DFT results

[r2SCAN meta-GGA] CaHPd2Sb [Cmcm]: colour CIELAB (L*) = 64, colour CIELAB (a*) = 1, colour CIELAB (b*) = -1, colour CIELAB (C*) = 2
[r2SCAN meta-GGA] MoNbW6 [Cmmm]: colour CIELAB (L*) = 80, colour CIELAB (a*) = 1, colour CIELAB (b*) = 3, colour CIELAB (C*) = 3
[r2SCAN meta-GGA] Ir4La3Zr7 [C2/m]: colour CIELAB (L*) = 77, colour CIELAB (a*) = 2, colour CIELAB (b*) = 6, colour CIELAB (C*) = 6
[r2SCAN meta-GGA] ZrRu3Ga2 [P4/mmm]: colour CIELAB (L*) = 73, colour CIELAB (a*) = 1, colour CIELAB (b*) = -4, colour CIELAB (C*) = 4
[r2SCAN meta-GGA] Au6Sr5 [Cmmm]: colour CIELAB (L*) = 71, colour CIELAB (a*) = 2, colour CIELAB (b*) = 0.00, colour CIELAB (C*) = 2
[r2SCAN meta-GGA] Sr2Cu7 [R-3m]: colour CIELAB (L*) = 82, colour CIELAB (a*) = 5, colour CIELAB (b*) = 6, colour CIELAB (C*) = 7
[r2SCAN meta-GGA] Sc3Hf2TiN6 [C2/m]: colour CIELAB (L*) = 71, colour CIELAB (a*) = 26, colour CIELAB (b*) = 50, colour CIELAB (C*) = 57
[r2SCAN meta-GGA] BaMgAu5Si2 [P4/mmm]: colour CIELAB (L*) = 81, colour CIELAB (a*) = 3, colour CIELAB (b*) = 3, colour CIELAB (C*) = 4
[r2SCAN meta-GGA] Au3Ca4In [Pmmm]: colour CIELAB (L*) = 81, colour CIELAB (a*) = 7, colour CIELAB (b*) = 22, colour CIELAB (C*) = 23
[r2SCAN+rVV10] Tl2PtI5 [Fmmm]: colour CIELAB (L*) = 52, colour CIELAB (a*) = 7, colour CIELAB (b*) = -2, colour CIELAB (C*) = 7
[r2SCAN meta-GGA] FeSi3 [P21/m]: colour CIELAB (L*) = 74, colour CIELAB (a*) = 2, colour CIELAB (b*) = -2, colour CIELAB (C*) = 2
[r2SCAN meta-GGA] Ni6Sn5Y3 [Immm]: colour CIELAB (L*) = 73, colour CIELAB (a*) = 2, colour CIELAB (b*) = 2, colour CIELAB (C*) = 3
[r2SCAN meta-GGA] Al7Au2Y3 [R-3m]: colour CIELAB (L*) = 81, colour CIELAB (a*) = -1, colour CIELAB (b*) = 2, colour CIELAB (C*) = 2
[r2SCAN meta-GGA] Mg2Pd7Sb2 [Imm2]: colour CIELAB (L*) = 80, colour CIELAB (a*) = 0.00, colour CIELAB (b*) = 8, colour CIELAB (C*) = 8
[r2SCAN meta-GGA] Ni2Si4Y3 [C2/m]: colour CIELAB (L*) = 69, colour CIELAB (a*) = 7, colour CIELAB (b*) = 5, colour CIELAB (C*) = 9
[r2SCAN meta-GGA] Co3Ga2Mn3 [Pmmm]: colour CIELAB (L*) = 78, colour CIELAB (a*) = 0.00, colour CIELAB (b*) = 1, colour CIELAB (C*) = 1
[r2SCAN meta-GGA] Ga3Zn7 [C2/m]: colour CIELAB (L*) = 91, colour CIELAB (a*) = 0.00, colour CIELAB (b*) = -2, colour CIELAB (C*) = 2
[r2SCAN meta-GGA] Mg2Pt2Sc [Pmmn]: colour CIELAB (L*) = 82, colour CIELAB (a*) = 0.00, colour CIELAB (b*) = 21, colour CIELAB (C*) = 21
[r2SCAN meta-GGA] LaPdY [P21/c]: colour CIELAB (L*) = 80, colour CIELAB (a*) = 3, colour CIELAB (b*) = 7, colour CIELAB (C*) = 8
[r2SCAN meta-GGA] IrLa2Mg4Ru [Amm2]: colour CIELAB (L*) = 77, colour CIELAB (a*) = 2, colour CIELAB (b*) = -1, colour CIELAB (C*) = 2
[r2SCAN meta-GGA] FeP2RuY [I-4m2]: colour CIELAB (L*) = 72, colour CIELAB (a*) = 2, colour CIELAB (b*) = 3, colour CIELAB (C*) = 4
[r2SCAN meta-GGA] Si3ZnZr5 [P63/mcm]: colour CIELAB (L*) = 76, colour CIELAB (a*) = -1, colour CIELAB (b*) = 3, colour CIELAB (C*) = 4
[r2SCAN+rVV10] Cu2LaO4Sb2Te2 [I4/mmm]: colour CIELAB (L*) = 57, colour CIELAB (a*) = 5, colour CIELAB (b*) = -2, colour CIELAB (C*) = 5
[r2SCAN meta-GGA] Au3Ga4IrSr2 [P-4m2]: colour CIELAB (L*) = 83, colour CIELAB (a*) = 1, colour CIELAB (b*) = 7, colour CIELAB (C*) = 8